the reaction AlF2* → AlF* + F* on Rh(100) | RPBE//rev-vdW-DF2 | forward barrier E_a,fwd, referenced to the adsorbed reactant 0.88 eV
reaction IrCp(CO)2* → IrCp(CO)* + CO* on Ir(111) precovered with 5.0 O per nm², simulation cell of 1.61 nm² in the surface plane | RPBE//rev-vdW-DF2 (remark: an adsorbate's ring lies on the surface, and has nearly left its metal) | forward barrier E_a,fwd, referenced to the adsorbed reactant 0.53 eV
*NiI2 → *NiI + *I on NiAl(100) (Al-terminated) | rev-vdW-DF2 (remark: this method missed its lab check) | forward barrier E_a,fwd, referenced to the adsorbed reactant 0.03 eV
2,3-dimethylbutadiene (dmbd) ligand-loss step Ru(dmbd)(CO)3* → Ru(CO)3* + dmbd* on Ru(0001) precovered with 3.8 NH per nm², 1.59 nm² cell, dmbd: 2,3-dimethylbutadiene | RPBE//rev-vdW-DF2 (remark: a ligand is bound by another atom than usual; a lower path may have been missed; only an estimate, as no saddle converged) | forward barrier E_a,fwd, referenced to the adsorbed reactant 1.77 eV
AlCl3* → AlCl2* + Cl* on Br-precovered, Al-terminated Al3Ti(110) (8.6 Br/nm²), simulation cell of 1.4 nm² in the surface plane | RPBE//rev-vdW-DF2 (remark: the surface itself rearranges; the layer has a lower arrangement that the search missed; the layer rearranges into a higher form than its reference, and a lower one may exist; may include a further rebuilding of the surface; only an estimate, as no saddle converged) | forward barrier E_a,fwd, referenced to the adsorbed reactant 1.49 eV
the reaction H2* → 2 H* on Si-terminated Mo5Si3(110) | r²SCAN+rVV10//rev-vdW-DF2 (remark: the same calculation in rev-vdW-DF2 missed its lab check; the path may rise further; probably too high; only an estimate, as no saddle converged) | forward barrier E_a,fwd, referenced to the adsorbed reactant 0.11 eV | saddle-point energy with respect to the gaseous reactant 0.06 eV
CH2N(ads) → HCN(ads) + H(ads) on RuAl(110) with mixed Al/Ru termination | r²SCAN+rVV10//rev-vdW-DF2 (remark: the same calculation in rev-vdW-DF2 missed its lab check; the slab's lower magnetic state isn't used) | forward barrier E_a,fwd, referenced to the adsorbed reactant 0.70 eV
reaction Cu(hfac)(cod)* → Cu(cyclo[CH2CH2CHCHCH2CHCHCH])(hfac)* + H* on Al-terminated θ-CuAl2(001) precovered with 15.9 Al per nm², 1.83 nm² cell, cod: 1,5-cyclooctadiene, hfac: hexafluoroacetylacetonate | r²SCAN+rVV10//rev-vdW-DF2 (remark: the same calculation in rev-vdW-DF2 missed its lab check on clean surfaces' barriers; the surface itself rearranges) | forward barrier E_a,fwd, referenced to the adsorbed reactant 1.65 eV
surface reaction HCOOH_ads → HCOO_ads + H_ads on Mo(110) with 1.8 × 10¹⁴ cm⁻² of preadsorbed CH2CHCHCH2, simulation cell of 1.12 nm² in the surface plane | RPBE//rev-vdW-DF2 (remark: the layer has a lower arrangement that the search missed) | forward barrier E_a,fwd, referenced to the adsorbed reactant 0.54 eV | transition-state energy relative to the separately adsorbed products 1.82 eV | TS energy shift, covered minus clean surface, gas-referenced 0.08 eV
reaction HfCp(NH)Cl3* → HfCp(NH)Cl2* + Cl* on Hf/N-terminated HfN(100) | optB88-vdW//rev-vdW-DF2 (remark: the same calculation in rev-vdW-DF2 missed its lab check; the saddle has no imaginary mode on a rigid slab) | forward barrier E_a,fwd, referenced to the adsorbed reactant 0.59 eV
SiH3Br(ads) → SiH2Br(ads) + H(ads) on clean Si-terminated ZrSi2(021), axes c < a < b | RPBE//rev-vdW-DF2 | forward barrier E_a,fwd, referenced to the adsorbed reactant 0.24 eV | saddle-point energy with respect to the gaseous reactant 0.30 eV
surface reaction CHCCHCC(ads) → CCCHCC(ads) + H(ads) on Al/Co-terminated CoAl(110) initially covered with 3.3 I adatoms per nm², simulation cell of 0.91 nm² in the surface plane | rev-vdW-DF2 (remark: this method missed its lab check on clean surfaces' barriers; the barrier may be too high, as the path starts above the reactants' lowest state) | forward barrier E_a,fwd, referenced to the adsorbed reactant 1.23 eV | transition-state energy relative to the separately adsorbed products 1.05 eV | TS energy shift, covered minus clean surface, gas-referenced 1.02 eV
the reaction SiH2I2* → SiH2I* + I* on Si-terminated tetragonal WSi2(112) precovered with 4.0 N(CH3)2 per nm², 1.24 nm² cell | r²SCAN+rVV10//rev-vdW-DF2 (remark: the same calculation in rev-vdW-DF2 missed its lab check on clean surfaces' barriers; the barrier may be too high, as the path starts above the reactants' lowest state; the saddle has no imaginary mode on a rigid slab; the layer rearranges into a higher form than its reference, and a lower one may exist) | forward barrier E_a,fwd, referenced to the adsorbed reactant 0.79 eV | transition-state energy relative to the separately adsorbed products 1.85 eV | saddle-point energy with respect to the gaseous reactant 0.37 eV
the reaction CCHNH2* → CCHNH* + H* on Co/Si-terminated CoSi2(110) | RPBE//rev-vdW-DF2 | forward barrier E_a,fwd, referenced to the adsorbed reactant 1.28 eV
reaction Ti(N(CH3)2)3(Cp)* → Ti(N(CH3)2)3* + (Cp)* on Si-terminated C54-TiSi2(111) precovered with 13.2 H per nm², simulation cell of 1.82 nm² in the surface plane | optB88-vdW//rev-vdW-DF2 (remark: the same calculation in rev-vdW-DF2 missed its lab check on clean surfaces' barriers; the surface itself rearranges; the layer rearranges into a lower form than its reference; counts from the reactant's rearranged layer; the top may be too high, as its layer is in a higher form than the reactant's; the search may have missed a lower arrangement of the layer; may include a further rebuilding of the surface) | forward barrier E_a,fwd, referenced to the adsorbed reactant 1.74 eV
H transfer from adsorbed Cp to the Si/Ti-terminated Ti5Si3(0001) surface to form cyclo[CCHCHCHCH]* and H* | RPBE//rev-vdW-DF2 (remark: the program warned about an electronic state) | forward barrier E_a,fwd, referenced to the adsorbed reactant 0.85 eV